* rhombohedral LaAlO3, Sb atom occupying an Al lattice site, net magnetization 0 μB (q = +2), 1 μB (q = +1): r2SCAN (remark: one charge is never the lowest (negative U); such values missed their lab check) Franck–Condon energy EFC in final charge state +2, from the ground-state geometry of initial charge state +1 1.57 eV, Huang–Rhys factor in charge state +2, starting from the geometry of charge state +1 23, effective harmonic phonon energy of the q = +2 potential energy curve in the +2/+1 configuration coordinate diagram 66 meV, effective harmonic phonon energy of the q = +1 potential energy curve in the +2/+1 configuration coordinate diagram 62 meV, emission bandwidth at 0 K for hole capture by a center of charge +1 0.73 eV
* bare NiAl(110) surface, ordered monolayer of the phosphonic acid C2H7O3P (R-PO(OH)2 → RPO3H* + ½ H2, R = ethyl), 4.33 × 10¹⁴ molecules/cm², 1 per cell: BEEF-vdW on rev-vdW-DF2 geometries (remark: this kind of calculation missed its lab check; such changes were mostly too negative) overlayer-induced change in work function ΔW -1.90 eV
* aqueous conversion of [Hf(C2H2O3)(H2O)6]²⁺ (dodecahedral, singlet, ligand bound by 1 alcohol O and 1 carboxyl O) to [Hf(C2H3O3)(OH)(H2O)5]²⁺ (dodecahedral, singlet, ligand bound by 1 alcohol OH and 1 carboxyl O, protonated at coordinated alcohol O), balanced by liquid water; ligand, in any protonation state: glycolate: r²SCAN-D4/SMD//B3LYP-D4 with no outer waters (remark: not checked against measurements) standard Gibbs energy change at 25 °C 5.8 kJ mol⁻¹
* sapphire (Al2O3), Mo atom occupying an Al lattice site, net magnetization 1 μB (q = +2), 2 μB (q = +1): HSE06 (remark: such values missed their lab check) Franck–Condon energy EFC in final charge state +2, from the ground-state geometry of initial charge state +1 1.16 eV, Huang–Rhys factor in charge state +2, starting from the geometry of charge state +1 14, effective harmonic phonon energy of the q = +2 potential energy curve in the +2/+1 configuration coordinate diagram 72 meV, Franck–Condon energy EFC in final charge state +1, from the ground-state geometry of initial charge state +2 1.21 eV, Huang–Rhys factor in charge state +1, starting from the geometry of charge state +2 15, effective harmonic phonon energy of the q = +1 potential energy curve in the +2/+1 configuration coordinate diagram 70 meV
* hafnium-doped 2H-MoTe2 (P63/mmc) at a doping level of 5.4×10²⁰ atoms/cm³ (4.17% Mo-site substitution), bulk layered crystal, periodic neutral dopants, undoped r2SCAN+rVV10 lattice, site symmetry mm2, no SOC: TASK on r²SCAN+rVV10 geometries (remark: not checked against measurements; another form is close in energy, and other methods may prefer it) calculated mean in-gap impurity-band position ⟨EIB⟩ − E_VBM (majority spin) 0.73 eV, calculated energy of the in-gap impurity band bottom in the majority-spin channel with respect to the valence band edge 0.55 eV, calculated highest energy of the dopant-induced gap band in the majority spin channel with respect to the VBM 0.82 eV, electron filling of the in-gap majority-spin dopant band 0.0 %, weight of the majority-spin in-gap impurity states on the Hf site 1 %, weight of the majority-spin in-gap impurity band on the neighbors of Hf 7 %
* V at the coincidence interface of Cu(111) with Ta-terminated WC-type TaN(0001), one solute atom per 0.66 nm², matched at 4:3 surface cells, rotated by 30°, TaN strained by -0.6% and -0.6%: RPBE (remark: the same calculation in r2SCAN missed its lab check; an idealized interface, with no sites tried inside the TaN; the conductor would break within itself first) Rice-Wang change in work of separation per solute atom, solute on the TaN fracture surface (negative if embrittling) 0.08 eV
* cubic Ni3Si [Pm-3m], vacancy-assisted Os migration, replacing nickel, with a nickel-site vacancy as its partner: r2SCAN (remark: not checked against measurements; activation energies built on it missed their lab check) migration barrier in all three dimensions 1.51 eV, highest saddle-point energy for solute jumps, relative to the most stable solute–vacancy pair 1.51 eV
* ferroelectric orthorhombic HfO2, pair made of a Ta atom occupying a Hf lattice site and a La atom occupying a Hf lattice site, energetically preferred configuration in each charge state: DD-r²SCAN (remark: the supercell may bias an open shell's anisotropy; not checked against measurements) dΔE_f/dε for (001) in-plane biaxial strain (positive in tension), q = -1, εF = 0 at the VBM -263 meV/%, strain derivative of the defect formation energy under uniaxial tension along [100], charge state -1, Fermi level at the VBM -64 meV/%